First-principles data

Q: What does the study of doping limits (r2SCAN, against HSE06's band edges) give for Sn2HfO6 [Pmn2_1]?
A: The p-type Fermi-level pinning energy above the valence-band maximum is 0.77 eV and the n-type doping limit below the conduction band minimum is -1.26 eV.

Task: estimate the the study of doping limits (r2SCAN+rVV10, against HSE06's band edges) result for PtSbAs [P2_13].
Answer: p-type Fermi-level pinning energy above the valence-band maximum -1.60 eV and n-type doping limit below the conduction band minimum -1.01 eV

Task: estimate the the study of doping limits (r2SCAN, against HSE06's band edges) result for Ca3CdO8 [P2].
Answer: p-type Fermi-level pinning energy above the valence-band maximum -0.32 eV and n-type doping limit below the conduction band minimum 3.04 eV

Task: estimate the the study of doping limits (r2SCAN+rVV10, against HSE06's band edges) result for SnHfO3 [R-3].
Answer: p-type Fermi-level pinning energy above the valence-band maximum 0.34 eV

Task: estimate the the study of doping limits (r2SCAN+rVV10, against HSE06's band edges) result for gallium monoselenide [P-3m1].
Answer: p-type Fermi-level pinning energy above the valence-band maximum -1.05 eV and n-type doping limit below the conduction band minimum -0.17 eV

Q: What does the study of doping limits (r2SCAN, against HSE06's band edges) give for CaLa2PdO6 [P21/c]?
A: The p-type Fermi-level pinning energy above the valence-band maximum is 0.96 eV, the n-type doping limit below the conduction band minimum is 1.36 eV and the lower of the two doping limits, each measured into the gap from its band edge is 0.96 eV.

Q: What does the study of doping limits (r2SCAN+rVV10, against HSE06's band edges) give for K2NaSc9In6Se18 [Cmcm]?
A: The p-type Fermi-level pinning energy above the valence-band maximum is -0.59 eV and the n-type doping limit below the conduction band minimum is 1.02 eV.

Task: estimate the the study of doping limits (r2SCAN, against HSE06's band edges) result for potassium cuprate(III) [Cmcm].
Answer: p-type Fermi-level pinning energy above the valence-band maximum 1.13 eV and n-type doping limit below the conduction band minimum -0.99 eV

Task: estimate the the study of doping limits (r2SCAN, against HSE06's band edges) result for Mg3Ga10Ge3P16 [P-43n].
Answer: p-type Fermi-level pinning energy above the valence-band maximum 0.82 eV, n-type doping limit below the conduction band minimum 0.83 eV and lower of the two doping limits, each measured into the gap from its band edge 0.82 eV

Task: estimate the the study of doping limits (r2SCAN+rVV10, against HSE06's band edges) result for GaRbGe4Se10 [I-4].
Answer: p-type Fermi-level pinning energy above the valence-band maximum 0.94 eV, n-type doping limit below the conduction band minimum 0.85 eV and lower of the two doping limits, each measured into the gap from its band edge 0.85 eV

Q: What does the study of doping limits (r2SCAN+rVV10, against HSE06's band edges) give for SnNi4Zr4Ge3 [P-43m]?
A: The p-type Fermi-level pinning energy above the valence-band maximum is -0.35 eV and the n-type doping limit below the conduction band minimum is -0.96 eV.

Q: What does the study of doping limits (r2SCAN+rVV10, against HSE06's band edges) give for CdZnS2 [Pmn21]?
A: The p-type Fermi-level pinning energy above the valence-band maximum is -0.32 eV, the n-type doping limit below the conduction band minimum is -0.22 eV and the max(n-type doping limit below CBM, p-type doping limit above VBM) is -0.22 eV.

Task: estimate the the study of doping limits (r2SCAN, against HSE06's band edges) result for anatase TiO2 [I41/amd].
Answer: p-type Fermi-level pinning energy above the valence-band maximum 1.74 eV and n-type doping limit below the conduction band minimum -0.94 eV

Task: estimate the the study of doping limits (r2SCAN, against HSE06's band edges) result for MgZnO2 [I-42d].
Answer: p-type Fermi-level pinning energy above the valence-band maximum 0.12 eV and n-type doping limit below the conduction band minimum -1.33 eV

Q: What does the study of doping limits (r2SCAN+rVV10, against HSE06's band edges) give for Ga3InSe5 [P3m1]?
A: The p-type Fermi-level pinning energy above the valence-band maximum is 0.38 eV.

Task: estimate the the study of doping limits (r2SCAN+rVV10, against HSE06's band edges) result for ruthenium dibromide [P-3m1].
Answer: p-type Fermi-level pinning energy above the valence-band maximum -1.20 eV and n-type doping limit below the conduction band minimum 2.60 eV

Task: estimate the the study of doping limits (r2SCAN, against HSE06's band edges) result for PmCsO2 [P6_3/mmc].
Answer: p-type Fermi-level pinning energy above the valence-band maximum 0.67 eV and n-type doping limit below the conduction band minimum 0.61 eV

Q: What does the study of doping limits (r2SCAN+rVV10, against HSE06's band edges) give for germanium disulphide [P4_2/nmc]?
A: The p-type Fermi-level pinning energy above the valence-band maximum is -0.78 eV and the n-type doping limit below the conduction band minimum is -0.33 eV.

Q: What does the study of doping limits (r2SCAN, against HSE06's band edges) give for calcium lanthanum sulphide [I-42d]?
A: The p-type Fermi-level pinning energy above the valence-band maximum is 1.51 eV and the n-type doping limit below the conduction band minimum is 0.05 eV.

Task: estimate the the study of doping limits (r2SCAN+rVV10, against HSE06's band edges) result for SbP3N6 [P-43m].
Answer: p-type Fermi-level pinning energy above the valence-band maximum 1.80 eV, n-type doping limit below the conduction band minimum 0.95 eV and max(n-type doping limit below CBM, p-type doping limit above VBM) 1.80 eV

Task: estimate the the study of doping limits (r2SCAN, against HSE06's band edges) result for B3AsP2 [Cmc21].
Answer: p-type Fermi-level pinning energy above the valence-band maximum -1.18 eV and n-type doping limit below the conduction band minimum -0.20 eV

Q: What does the study of doping limits (r2SCAN+rVV10, against HSE06's band edges) give for Ga2GeSiSe2 [R3m]?
A: The p-type Fermi-level pinning energy above the valence-band maximum is -0.76 eV.

Q: What does the study of doping limits (r2SCAN, against HSE06's band edges) give for Sb2O5 [P21]?
A: The p-type Fermi-level pinning energy above the valence-band maximum is 1.89 eV and the n-type doping limit below the conduction band minimum is -1.51 eV.

Task: estimate the the study of doping limits (r2SCAN+rVV10, against HSE06's band edges) result for KSnP [P63mc].
Answer: p-type Fermi-level pinning energy above the valence-band maximum -0.78 eV and n-type doping limit below the conduction band minimum 0.08 eV